First-principles data

At the PBE level, Mg5B (magnesium boride) (space group P6/mmm) shows a density of 1.71 g/cc, a signed distance to the hull of all other phases (positive above) of 373 meV per atom, a cohesive energy of 1.95 eV/atom and a total density of states (TDOS) at E_F of 0.46 per eV per atom.
At the r²SCAN+U level, NiThF6 (nickel thorium fluoride) (space group R-3) shows a density of 7.62 g/cc and a signed distance to the hull of all other phases (positive above) of 115 meV per atom.
According to r²SCAN, LiBaLuS3 (lithium barium lutetium sulfide) (space group C2/m) has a density of 4.89 g/cc, a signed distance to the hull of all other phases (positive above) of 23 meV per atom and a cohesive energy of 5.00 eV/atom.
At the r²SCAN level, lithium orthoniobate (Li3NbO4) (space group P6_3mc) shows a density of 3.32 g/cc, a signed distance to the hull of all other phases (positive above) of 20 meV per atom and a cohesive energy of 5.42 eV/atom.
At the r²SCAN+D4 level, Ge(NH3)Br2 (space group Cm) shows a density of 3.13 g/cc and a signed distance to the hull of all other phases (positive above) of 11 meV per atom.
According to r²SCAN+rVV10, NaNbO3 (space group R3c) has a density of 4.60 g/cc, a signed distance to the hull of all other phases (positive above) of -51 meV per atom and a cohesive energy of 6.07 eV/atom. In experiments on NaNbO3 (natroniobite), the density is 4.4 g/cm³ (natural mineral, specific gravity).
According to r²SCAN, SiOS (space group Cmc21) has a density of 2.17 g/cc, a signed distance to the hull of all other phases (positive above) of 38 meV per atom and a cohesive energy of 5.34 eV/atom.
According to r²SCAN+rVV10, YTe5 (yttrium telluride) (space group P4/nmm) has a density of 6.44 g/cc, a cohesive energy of 3.48 eV/atom and a total density of states (TDOS) at E_F of 0.383 per eV per atom.
At the r²SCAN+rVV10 level, Cs2LiTl2Cl5 (cesium lithium thallium chloride) (space group I-4m2) shows a density of 5.01 g/cc, a signed distance to the hull of all other phases (positive above) of 24 meV per atom and a cohesive energy of 3.27 eV/atom.
According to r²SCAN+rVV10, Tl2BaTe4 (space group I422) has a density of 6.66 g/cc, a cohesive energy of 3.12 eV/atom and a total density of states (TDOS) at E_F of 0.019 per eV per atom.
According to r²SCAN+rVV10, germanium diiodide (GeI2) (space group Pnma) has a density of 5.00 g/cc, a signed distance to the hull of all other phases (positive above) of 25 meV per atom and a cohesive energy of 2.61 eV/atom. Measurements on GeI2 (P-3m1) find a cohesive energy of 2.31 eV per atom (heats of formation).
At the r²SCAN level, Ir4SnSi2 (iridium tin silicide) (space group I4/mcm) shows a density of 14.11 g/cc, a signed distance to the hull of all other phases (positive above) of 248 meV per atom, a cohesive energy of 6.18 eV/atom and a total density of states (TDOS) at E_F of 0.57 per eV per atom.